compound; space group; case; method; remark; result
SrNiSi; P4/nmm; -; GGA-PBEsol; -; volume 22.4 Å³ per atom
RuAl2; Fddd; (100) plane strained biaxially by -1%; rev-vdW-DF2; without LO-TO splitting; highest phonon wavenumber at q = 0 (without LO–TO splitting) 466 cm^-1
ZrRu4Si3; P4/mmm; fixed ZrRu4Al3 cell; GGA-PBEsol; -; "basal-plane resistivity due to electron-phonon scattering at 300 K 52.28 μΩ cm; phonon-induced electrical resistivity in the c direction at 300 K 211.3 μΩ cm; electron-phonon coupling parameter 0.453; electron mean free path at 300 K 9.543 nm"
Y4S4TeSe; C2/m; -; PET-MAD-S 1.6 (machine-learned potential); -; volume 29.1 Å³ per atom
SnSiGe2; R3m; under 1 GPa pressure; GGA-PBEsol; -; computed bandgap 0.00 eV
In3NSb2; I-4m2; -; GGA-PBEsol; -; density of states N(E) averaged over approximately EF ± 0.2 eV 0.345 states/eV per atom
Mn5Ni; P-62m; -; r²SCAN; -; computed bandgap 0.00 eV
Ba2LaLuPd4P4; C2/m; -; GGA-PBEsol; -; incompressibility 94 GPa
GaAlBi2; R3m; -; GGA-PBEsol; "metallic, and in good metals electrons carry most of the heat; the lattice part leaves out scattering by electrons, so may be too high"; "lowest optical phonon frequency at Γ (imaginary shown as negative) 28.05 cm^-1; direction-averaged lattice contribution to the thermal conductivity at 300 K 12.36 W/(m·K); lattice thermal conductivity κ⊥ (normal to c) at 300 K 12.34 W/(m·K); κph ∥ c at 300 K 12.41 W/(m·K); mean κ_lat of the monoisotopic crystal at T = 300 K 12.41 W/(m·K)"
AgAu2TeSe3Br; Cm; -; r²SCAN; -; volume 28.0 Å³ per atom
ScLi2Sb; P4/mmm; fixed ScAg2Sb cell; GGA-PBEsol; -; "resistivity–mean free path product in the basal plane 20.64 10⁻¹⁶ Ω m²; ρ × λ parallel to the c axis 52.16 10⁻¹⁶ Ω m²"
GaAl2P3; Imm2; -1% strain applied along the [100] axis; PET-OMat-S+D3(BJ) (machine-learned potential); -; volume 20.1 Å³ per atom